Computed values

* baddeleyite-type HfO2, Mn replacing Hf (Mn(Hf)), charge +2, spin 5/2, about C1 symmetry, nucleus: O with 1 Mn at 2.05 Å and 2 Hf at 2.29 to 2.39 Å, 2.05 Å from the atom with the most spin: HSE06 isotropic ¹⁷O hyperfine coupling a -11.5 MHz, axial ¹⁷O hyperfine coupling b (A∥ = a + 2b) -25.0 MHz, quadrupole coupling eQVzz/h of ¹⁷O -12.9 MHz, field-gradient asymmetry η 0.39, net spin on the atom (in its Voronoi cell) 0.877 electrons, net s spin on the atom (in its PAW sphere) 0.013 electrons
* α-Al2O3 (space group R-3c), pair made of a missing O atom and C replacing O (v(O)–C(O)), charge -1, spin 1/2, about C1 symmetry, nucleus: O with 4 Al at 1.86 to 1.97 Å, 1.86 Å from the atom with the most spin: r2SCAN on HSE06 geometries (remark: in a test radical the isotropic part was over 25% off the all-electron value) isotropic ¹⁷O hyperfine coupling a -22.1 MHz, axial ¹⁷O hyperfine coupling b (A∥ = a + 2b) -3.84 MHz
* wurtzite ZnO (space group P63mc), interstitial N, charge +2, spin 1/2, about Cs symmetry, nucleus: O with 4 Zn at 1.93 to 1.97 Å, 2.71 Å from the atom with the most spin, mean of 2 alike: PBEsol on HSE06 geometries (remark: this charge is never the stable one) isotropic ¹⁷O hyperfine coupling a -2.75 MHz, axial ¹⁷O hyperfine coupling b (A∥ = a + 2b) -1.60 MHz, net spin on the atom (in its Voronoi cell) 0.009 electrons
* α-quartz SiO2 (space group P3221), missing O atom (v(O)), charge -1, spin 1/2, about C1 symmetry, nucleus: O with 2 Si at 1.61 to 1.63 Å, 4.23 Å from the atom with the most spin: PBEsol on HSE06 geometries (remark: a lower, rearranged state exists) isotropic ¹⁷O hyperfine coupling a -7.72 MHz, axial ¹⁷O hyperfine coupling b (A∥ = a + 2b) -0.94 MHz, quadrupole coupling eQVzz/h of ¹⁷O -4.97 MHz, net spin on the atom (in its Voronoi cell) 0.007 electrons
* diamond cubic Si (space group Fd-3m), pair made of the O interstitial and a substitutional Pt atom (O(i)–Pt(Si)), charge -1, spin 1/2, about Cs symmetry, nucleus: O with 2 Si at 1.61 to 1.63 Å, part of the defect, 3.02 Å from the atom with the most spin: DD-PBE0 on HSE06 geometries (remark: sensitive to the k-mesh) isotropic ¹⁷O hyperfine coupling a 0.95 MHz, axial ¹⁷O hyperfine coupling b (A∥ = a + 2b) -0.07 MHz, quadrupole coupling eQVzz/h of ¹⁷O -5.15 MHz, net spin on the atom (in its Voronoi cell) 0.004 electrons
* Si2N2O (space group Cmc21), B on Si's site next to a vacancy of O, charge 0, spin 1/2, about C1 symmetry, nucleus: O with 2 Si at 1.62 Å, 3.78 Å from the atom with the most spin: r2SCAN on HSE06 geometries (remark: in a test radical the isotropic part was over 25% off the all-electron value) isotropic ¹⁷O hyperfine coupling a -5.95 MHz, axial ¹⁷O hyperfine coupling b (A∥ = a + 2b) -0.50 MHz
* InGaZnO4 (space group P2/m), vacancy of Ga, Ga and Zn ordered in rows, charge -2, spin 1/2, about Cs symmetry, nucleus: O with 3 In at 2.09 to 2.10 Å, 3.22 Å from the atom with the most spin: DD-PBE0 on HSE06 geometries (remark: this charge is never the stable one; a lower, rearranged state exists; the state is in doubt) isotropic ¹⁷O hyperfine coupling a -4.93 MHz, axial ¹⁷O hyperfine coupling b (A∥ = a + 2b) -3.44 MHz, quadrupole coupling eQVzz/h of ¹⁷O 3.43 MHz, net spin on the atom (in its Voronoi cell) 0.018 electrons
* HfSiO4 (space group I41/amd), pair made of a missing O atom and N replacing O (v(O)–N(O)), charge +2, spin 1/2, about Cs symmetry, nucleus: O with 1 Si at 1.63 Å and 2 Hf at 2.14 to 2.19 Å, 2.95 Å from the atom with the most spin, mean of 2 alike: PBEsol on HSE06 geometries isotropic ¹⁷O hyperfine coupling a -1.24 MHz, axial ¹⁷O hyperfine coupling b (A∥ = a + 2b) -1.57 MHz, net spin on the atom (in its Voronoi cell) 0.008 electrons
* monoclinic ZrO2, C replacing O (C(O)), charge -1, spin 1/2, on the O site with 4 Zr at a mean 2.21 Å, about C1 symmetry, nucleus: O with 4 Zr at 2.14 to 2.32 Å, 2.69 Å from the atom with the most spin: r2SCAN on HSE06 geometries (remark: this charge is never the stable one; in a test radical the isotropic part was over 25% off the all-electron value) isotropic ¹⁷O hyperfine coupling a -19.2 MHz, axial ¹⁷O hyperfine coupling b (A∥ = a + 2b) -5.75 MHz
* rutile SnO2, Mg replacing Sn (Mg(Sn)), charge +1, spin 3/2, about Cs symmetry, nucleus: O with 2 Sn at 2.16 to 2.18 Å and 1 Mg at 2.22 Å, with the most spin, mean of 3 alike: r2SCAN on HSE06 geometries (remark: a lower, rearranged state exists; the ground state is unsure; in a test radical the isotropic part was over 25% off the all-electron value) isotropic ¹⁷O hyperfine coupling a -32.4 MHz, axial ¹⁷O hyperfine coupling b (A∥ = a + 2b) -39.8 MHz